Simulation summary

According to r²SCAN+D3(BJ)-ATM, BaAl4O7 (space group C2/c) has a heat of formation of -3.33 eV/atom.
According to PET-OMat-S (machine-learned potential), MnFeSi (space group No. 189) has a heat of formation of -0.38 eV/atom.
At the PET-OMat-S (machine-learned potential) level, FeCo2Pt (space group I-4m2) shows a heat of formation of -0.09 eV/atom.
At the LDA level, In3Ga2N5 (space group R3m) (remark: doubtful: it includes the strain energy of another functional's geometry) shows a heat of formation of -0.36 eV/atom.
At the HSE06 level, NiAs-type IrSn (space group P63/mmc) (remark: doubtful: it includes the strain energy of another functional's geometry) shows a heat of formation of -0.33 eV/atom.
At the LDA level, MnCoZn2 (space group No. 139) (remark: doubtful: it includes the strain energy of another functional's geometry) shows a heat of formation of 0.04 eV/atom.
According to vdW-DF3-opt1, Cs4ZnAs2 (space group No. 166) (remark: doubtful: it includes the strain energy of another functional's geometry) has a heat of formation of -0.50 eV/atom.
According to r2SCAN, CdNb2O6 (space group No. 38) has a heat of formation of -2.44 eV/atom.
At the PBEsol level, TiNiSi (space group No. 189) shows a heat of formation of -0.88 eV/atom.
At the SevenNet-0 (machine-learned potential) level, Co4Se7S (space group R3) shows a heat of formation of -0.28 eV/atom.
According to r²SCAN+D3(BJ), ScSb3Se4Te2 (space group No. 6) has a heat of formation of -0.65 eV/atom.
At the HSE06 level, Fr2TlRhF6 (space group Fm-3m) shows a heat of formation of -2.29 eV/atom.
At the PBEsol level, BaSrMgSi2O7 (space group P21) shows a heat of formation of -3.08 eV/atom.
According to MACE-MPA-0 (machine-learned potential), Ti3Nb2Cr2 (space group No. 12) has a heat of formation of 0.07 eV/atom.
At the optB88-vdW level, Ta2RuAl3 (space group No. 194) (remark: doubtful: it includes the strain energy of another functional's geometry) shows a heat of formation of -0.38 eV/atom.
According to rVV10, BiGaSnTe (space group No. 160) has a heat of formation of -0.09 eV/atom.
At the r²SCAN+rVV10 level, a freestanding sheet of TlCdFBr2 (space group No. 11) (1 layer thick) shows a heat of formation of -1.49 eV/atom.
At the r²SCAN+rVV10 level, Nb2MoSe2Te4 (space group No. 156) shows a heat of formation of -0.52 eV/atom.
According to PBEsol, ordered ZrSe0.75S0.25 (space group No. 5) has a heat of formation of -1.55 eV/atom.
According to HSE06, SrCa2Zn2Ga2 (space group No. 166) (remark: doubtful: it includes the strain energy of another functional's geometry) has a heat of formation of -0.36 eV/atom.
According to r2SCAN, Sr3PbCu2O6 (space group No. 5) has a heat of formation of -1.98 eV/atom.
At the PBEsol level, Y6NiGe2 (space group No. 189) shows a heat of formation of -0.54 eV/atom.
At the r2SCAN level, ZrTaSi2C4 (space group No. 1) shows a heat of formation of -0.14 eV/atom.
At the PET-OMat-S (machine-learned potential) level, Sr8ZnAg (space group No. 65) shows a heat of formation of -0.08 eV/atom.